Calculated properties

r2SCAN run on MgHf3N4 (space group P63/mmc, hexagonal) finished: modulus of elasticity in shear = 167 GPa, Young's modulus = 403 GPa
r2SCAN run on Ni13Pd4PtIn6N4 (space group Pmm2, orthorhombic) finished: total magnetic moment per atom = 0.00 μ_B/atom
HSE06 run on Cd3BeO4 (space group Pmn21, orthorhombic) finished: theoretical band gap E_g = 1.85 eV
r2SCAN+rVV10 run on CaNiAs (space group I41md, tetragonal) finished: formation energy = -0.90 eV per atom